Simulation summary

## Bi₄Zn₃NiSc in P3
r²SCAN+rVV10 results
magnetic moment per atom: 0.00 Bohr magnetons per atom